Q: What does r2SCAN+rVV10 give for Tl2ScPuS4 (#10)?
A: The electron mass (along b) is 4.2 m_e, the electron mass (at 2° from a) is 5.2 m_e and the electron mass (at 2° from the normal to the ab plane) is 23 m_e.